SnPb4SeTe3S in Imm2 was studied in PET-MAD-S 1.6 (machine-learned potential) (remark: doubtful: the cell and its end members may not have kept one structure), where its enthalpy of mixing ΔH_mix from the Imm2 end members Pb4SnSeTe4 and Pb4SnSeS4 equals 21.14 meV/atom.